We ran a collision-limit estimate on CCSD(T)//PBE0-D3(BJ) on the gas-phase reaction SnMe3(nBu) → SnMe3 + nBu (remark: not checked against measurements) and found that its log10 of an upper bound on the high-pressure rate constant in s⁻¹ (200 °C) is -11.5, its log10 of an upper bound on the high-pressure rate constant in s⁻¹ (300 °C) is -6.0 and its log10 of an upper bound on the high-pressure rate constant in s⁻¹ (400 °C) is -2.1.
We ran r2SCAN+rVV10 on the P21/c monoclinic phase of ZrO₂ with Sc dopants at 6.25% of cation sites and charge-neutralizing O vacancies at 1.56% of sites (clamped to the polar phase's (111) plane at +1% biaxial strain, in its own lowest orientation, one quasi-random Zr30Sc2O63 cell) and found that its density is 5.935 g/cm³ and its effective polar phonon frequency is 341 cm-1.
We ran transition-state theory on ωB97M-V//r2SCAN+rVV10 on the reaction C6H15Si* + H2 → C6H16Si + H* at a full inhibitor layer of butyl(dimethylamino)dimethylsilane (bound by SiMe2(nBu)(NMe2) + H* → SiC6H15* + C2H7N; 0.7 per nm²) on methyl-terminated amorphous SiO₂ with residual OH (2.8 Si-CH₃ and 1.4 OH per nm²), a model of SiOCH (1.45 nm² cell, gas at 10 Pa) (remark: r2SCAN+rVV10 missed its lab check on layers' densities and losses; one patch of a glass that a learned potential made; the slab may have a lower form) and found that its Arrhenius activation energy of the reaction from the adsorbed state (250 °C) is 2.69 eV, its log10 of the rate constant of the reaction from the adsorbed state in s⁻¹ (250 °C) is -17.7, its log10 of the reverse rate constant in s⁻¹ (250 °C) is -2.8, its Arrhenius activation energy of desorption of the gaseous product (250 °C) is 0.54 eV, its log10 of the rate constant of desorption of the gaseous product in s⁻¹ (250 °C) is 12.4 and its log10 of the reaction probability per collision (250 °C) is -28.9.
We ran LC-ωPBE-D3(BJ)/SMD//B3LYP-D4 on the oxidation of the In–As bond in the InAs cluster model In(OH)₂(H₂O)-AsH₂ by HO₂⁻ in water (3 further explicit waters, etchant at 1 mol/L, an alternative to the lowest path found, multistep oxidation) (remark: this method missed its lab check; the metal has fewer neighbors than in many solids, so may react far more easily than its film; the metal may hold too few waters; ωB97M-V's barriers on metals are below measured ones) and found that its Gibbs energy barrier at 25 °C (largest rise from the reactants or any minimum reached first) is 133.8 kJ/mol.
When an O atom (bonded to 1 In, 1 Ga and 2 Zn; 2.75 Å from the defect) at an O vacancy (charge +2; the missing O was bonded to 2 In and 2 Zn; nearest metals Zn at 2.0 Å, In at 2.2 Å, In at 2.5 Å, Zn at 2.6 Å and Ga at 3.1 Å) in glassy InGaZnO₄ is calculated with HSE06 on r2SCAN geometries (remark: such values missed their lab check; a learned potential made the glass; includes a lasting rearrangement of the glass), the quadrupole coupling C_Q of ¹⁷O is -2.96 MHz.
When MgY₂Ge₂ (P4/mbm, #127) (r2SCAN structure) is calculated with HSE06, the product ρλ of resistivity and mean free path (constant mean free path, along a) is 47.3 ×10⁻¹⁶ Ω m², the product ρλ of resistivity and mean free path (constant mean free path, along c) is 23.8 ×10⁻¹⁶ Ω m² and the product ρλ of resistivity and mean free path (constant mean free path, from the conductivity's mean over directions) is 35.6 ×10⁻¹⁶ Ω m².
We ran HSE06 on r2SCAN geometries on a Zn atom (neighbours O at 1.91, 1.91 and 2.10 Å; nearest metal Zn at 2.77 Å; 2.08 Å from the defect) with the most spin in its sphere at an O vacancy (charge +1; the missing O was bonded to 4 Zn; nearest metals Zn at 1.8 Å, Zn at 2.0 Å, Zn at 2.1 Å, Ga at 2.9 Å and Zn at 3.0 Å) in Ga-Zn-O in the amorphous phase (Ga:Zn at. ratio 1:2) (remark: not checked against measurements; a learned potential made the glass; the isotropic part lacks core polarization; this form is never the stable one in HSE06) and found that its isotropic ⁶⁷Zn hyperfine coupling is 194 MHz, its principal ⁶⁷Zn hyperfine value (smallest in size) is 184 MHz, its principal ⁶⁷Zn hyperfine value (middle in size) is 187 MHz and its principal ⁶⁷Zn hyperfine value (largest in size) is 212 MHz.
When the Cᵢ–Nᵢ pair in diamond cubic silicon (Fd-3m, #227) (charge 0, spin 1/2, about Cs symmetry, nucleus: Si with 4 Si at 2.32 to 2.36 Å, 3.42 Å from the atom with the most spin, mean of 2 alike) is calculated with PBEsol on HSE06 geometries (remark: the isotropic part lacks core polarization), the isotropic ²⁹Si hyperfine coupling a is -25.5 MHz and the axial ²⁹Si hyperfine coupling b (A∥ = a + 2b) is -4.90 MHz.
We ran scalar-relativistic PBE0 on a free pair of neutral sodium and thallium atoms (lowest electronic state found, spin-unrestricted) (remark: unlike r2SCAN's) and found that its net number of unpaired spins (2.6 Å apart) is 0.00 and its net number of unpaired spins (2.8 Å apart) is 0.00.
We ran r²SCAN on an O atom (bonded to 4 In; 3.52 Å from the defect) at interstitial H (charge -1; as a hydroxyl; nearest metals In at 2.6 Å, In at 2.7 Å, In at 2.8 Å, In at 2.9 Å and In at 2.9 Å) in glassy In₂O₃ (remark: not checked against measurements; a learned potential made the glass; it may ionize in a larger cell; metals trap two of the electrons, and in HSE06 such forms are almost never as stable as charge +1; includes a lasting rearrangement of the glass; without the cell's charged background, about 0.2 eV higher per unit of positive charge; with the core hole its sign may differ) and found that its initial-state O 1s binding-energy shift (relative to its element's mean in the defect-free film) is -0.05 eV and its initial-state O 1s binding-energy shift (relative to the same atom without the defect) is -0.58 eV.
We ran PBEsol on randomly placed Rh atoms on Al sites in RhAl (Pm-3m) (6.1 per 100 lattice sites, or 12% of the Al sites) and found that its shortest distance from Al to the nearest Al is 2.84 Å, its shortest distance from Al to the nearest Rh is 2.44 Å and its shortest distance from Rh to the nearest Rh is 2.56 Å.
When a free-standing (001) slab of tetragonal (P42/nmc) Hf₀.₅Zr₀.₅O₂ with 6 cation layers (indexed on a 3.6 × 3.6 × 5.2 Å cell, Hf and Zr in alternate planes, with 2 HCl taken up on each face per 26 Å² cell) is calculated with r2SCAN+rVV10 (remark: not checked against measurements), the mean cation Bader charge in cation layer 1 (counted from the surface, mean of both faces) is 2.63 e, the mean cation Bader charge in cation layer 2 (counted from the surface, mean of both faces) is 2.68 e and the mean cation Bader charge in cation layer 3 (counted from the surface, mean of both faces) is 2.68 e.
When MoBr3 adsorbed on Mo(110) precovered with 5.3 Br per nm² (1.12 nm² cell) is calculated with optB88-vdW//rev-vdW-DF2 (remark: the same calculation in rev-vdW-DF2 missed its lab check on clean surfaces), the adsorption energy (negative if bound) is -4.01 eV.
We ran ωB97M-V//r2SCAN+rVV10 on adsorbed SiCl₂ on a fluorinated monoclinic HfO₂ (-111) surface carrying 18.3 F atoms per nm² (coverage 0.76 per nm², intact) (remark: not checked against measurements; the surface is metastable, as it has a lower form) and found that its adsorption energy (negative if bound) is -0.59 eV.
When an unsupported (100) film with a thickness of 0.76 nm, made of rhodium (Fm-3m, #225) (4 atomic layers, with 6.9 H atoms/nm² adsorbed in an ordered layer on the top face) is calculated with RPBE on rescaled r2SCAN geometries (remark: functionals differ widely on its moments), the largest atomic magnetic moment is 0.00 μB.
When the point defect v_Ga in beta-gallium oxide (C2/m, #12) (on the Ga site with 4 O neighbours at a mean 1.84 Å, net spin 2 μB at charge -1 and 1 μB at charge -2, in a metastable form at charge -1) is calculated with HISS (remark: one charge is never the lowest (negative U); from an extrapolated curve; such barriers missed their lab check, and real ones can be far lower), the classical capture barrier from the configuration-coordinate curves (electron capture at charge -1) is 0.48 eV.
When polar orthorhombic (Pca21) ZrO₂ with Ge on 6.25% of the cation sites ((001) film at -3% biaxial strain, one quasi-random Zr30Ge2O64 cell) is calculated with r²SCAN (remark: not checked against measurements), the lattice constant a is 5.159 Å, the lattice constant b is 4.901 Å and the lattice constant c is 5.179 Å.
When the point defect Mg_Sn in rutile tin dioxide (P4₂/mnm, #136) (charge -2, no free-carrier scattering, 1e20 defects/cm³) is calculated with PBEsol (partly with r2SCAN force constants) + T-matrix and Boltzmann transport (remark: the same calculation in r2SCAN missed its lab check on dopants that give free carriers; the defect's scattering is probably a little low), the mean phonon-defect scattering rate from the force-constant change alone (1.5 THz) is 0.52 ns⁻¹, the mean phonon-defect scattering rate from the force-constant change alone (2 THz) is 2.0 ns⁻¹, the mean phonon-defect scattering rate from the force-constant change alone (3 THz) is 34 ns⁻¹, the mean phonon-defect scattering rate from the force-constant change alone (4 THz) is 47 ns⁻¹, the mean phonon-defect scattering rate from the force-constant change alone (6 THz) is 75 ns⁻¹ and the mean phonon-defect scattering rate from the force-constant change alone (8 THz) is 73 ns⁻¹.
We ran r²SCAN on the 11 O atoms (those within 4 Å of the defect) at an O vacancy (charge 0; the missing O was bonded to 1 In and 2 Ga; nearest metals In at 1.5 Å, Ga at 1.7 Å, Ga at 2.8 Å, Zn at 3.2 Å and Zn at 3.3 Å) in a-In–Ga–Zn–O with cation ratio In:Ga:Zn = 2:1:1 (remark: not checked against measurements; a learned potential made the glass) and found that its mean initial-state O 1s binding-energy shift (relative to the same atoms without the defect) is 0.02 eV.
When the etch step F2(g) → F (on a further Si) + F (on its neighbour Ge and a further Si), with the surface's Ge-Si parted (the first reaction of F2 near the Ge-Ge back bond of (*Ge)GeF3; once the site has reacted with 2 F2) on Si₀.₅Ge₀.₅(100)-(2×1) with its dimer atoms each bearing one F (1.22 nm² cell) is calculated with r2SCAN+rVV10 (remark: one random arrangement of the alloy; the saddle may be that of another motion), the F-F distance at the transition state (a bond that the reaction breaks) is 1.40 Å and the lower bound on the transition state's imaginary frequency is 88 cm-1.
When a free pair of neutral zinc and cadmium atoms (lowest electronic state found, the interaction energy over the bare nuclei's repulsion) is calculated with scalar-relativistic r2SCAN (remark: not checked against measurements; the basis may hold a barely bound electron too tightly), the screening function (0.3 Å apart) is 0.130.
When one impact of a neutral 6.8 eV Xe atom on pristine platinum (111) surface (incident at 45° from the normal, on a line that passes 1.40 Å from Pt at the top and 1.12 Å from Pt at the top, slab at 0 K, depths below the host's highest atom, negative above it) is calculated with r2SCAN molecular dynamics (remark: one trajectory, not a mean), the depth of the projectile (at 128.4 fs) is -1.78 Å, the depth of the projectile (at 134.2 fs) is -1.76 Å, the depth of the projectile (at 191.9 fs) is -2.19 Å, the depth of the projectile (at 246.3 fs) is -2.92 Å, the depth of the projectile (at 300.4 fs) is -3.69 Å and the depth of the projectile (at 354.9 fs) is -4.45 Å.
We ran HSE06 on r2SCAN geometries on an O atom (neighbours Ga at 1.87 Å (which has 4 O), Ga at 1.96 Å (3 O), Zn at 2.05 Å (4 O), Zn at 2.08 Å (4 O); 2.88 Å from the defect) at an O vacancy (charge +1; the missing O was bonded to 1 Ga and 2 Zn; nearest metals Ga at 1.7 Å, Zn at 2.0 Å, Zn at 2.1 Å, Zn at 2.9 Å and Zn at 3.8 Å) in Ga-Zn-O in the amorphous phase (Ga:Zn at. ratio 1:1) (remark: a learned potential made the glass; this form is never the stable one in HSE06) and found that its net s spin on the atom (in its PAW sphere) is 0.004 electrons and its net p spin on the atom (in its PAW sphere) is 0.039 electrons.
We ran harmonic transition-state theory on rev-vdW-DF2 on the reaction Al(Me-amd)(CH3)2* → Al(CH3)2* + Me-amd* on Al-terminated θ-CuAl2(001) (Me-amd: N,N'-dimethylacetamidinate) (remark: this method missed its lab check on barriers) and found that its log10 of the forward rate constant in s⁻¹ (200 °C) is 7.8, its log10 of the forward rate constant in s⁻¹ (300 °C) is 8.9, its log10 of the forward rate constant in s⁻¹ (400 °C) is 9.7, its log10 of the backward rate constant in s⁻¹ (300 °C, per site at unit coverages) is 10.7 and its log10 of the reaction probability per collision from the gas (300 °C) is 0.0.